DFT results

a shorted capacitor of wurtzite Ga0.67Sc0.33N (0001) between Hf-ended HfN(111) electrodes, 8 cation planes thick, ordered alloy with zigzag chains of the rarer cation, rock-salt HfN strained to fit the film, single domain by r²SCAN+rVV10 (remark: the same calculation in HSE06 missed its lab check; an interface reacted; sensitive to the k-mesh) → electron barrier (interface that the polarization points away from) 1.40 eV, electron barrier (interface that the polarization points toward) 1.11 eV, hole barrier (interface that the polarization points away from) 2.04 eV, hole barrier (interface that the polarization points toward) 2.32 eV
a shorted capacitor of polar (Pca21) Hf0.5Zr0.5O2 (001) between Ti-ended TiN(111) electrodes, 8 cation planes thick, ordered alloy, rock-salt TiN strained to fit the film, single domain, polarization counted from cubic fluorite, with Si in place of all the outermost cations at its top interface, polarized away from the top interface by spin-polarized r²SCAN+rVV10 on geometries relaxed without spin (remark: the same calculation in HSE06 missed its lab check; an interface reacted; the film became distorted at an interface) → electron barrier (interface that the polarization points away from) 1.53 eV, electron barrier (interface that the polarization points toward) 0.33 eV, hole barrier (interface that the polarization points away from) 3.08 eV, hole barrier (interface that the polarization points toward) 4.28 eV
shorted capacitor of polar (Pca21) Hf0.5Zr0.5O2 (001) on Ti-ended TiN(111) and under Nb-ended NbN(111), 8 cation planes thick, ordered alloy, rock-salt TiN and rock-salt NbN strained to fit the film, abrupt single-domain model, polarization counted from cubic fluorite, polarized toward the top interface by spin-polarized r²SCAN+rVV10 on geometries relaxed without spin (remark: the same calculation in HSE06 missed its lab check; an electrode reconstructed; electrons in the film probably pin an interface's barrier) → electron barrier (interface that the polarization points away from) 0.82 eV, electron barrier (interface that the polarization points toward) 0.33 eV, hole barrier (interface that the polarization points away from) 3.77 eV, hole barrier (interface that the polarization points toward) 4.26 eV
a shorted capacitor of polar (Pca21) Hf0.5Zr0.5O2 (111) between Rh(111) electrodes, 6 cation planes thick, ordered alloy, fcc Rh strained to fit the film, abrupt single-domain model, polarization counted from cubic fluorite, with 1/2 N added for each outermost cation at its top interface, polarized toward the top interface by PBEsol with a finer k-mesh on r²SCAN+rVV10 geometries (remark: the same calculation in HSE06 missed its lab check) → electron barrier (interface that the polarization points away from) 1.85 eV, electron barrier (interface that the polarization points toward) 2.06 eV, hole barrier (interface that the polarization points away from) 2.18 eV, hole barrier (interface that the polarization points toward) 1.97 eV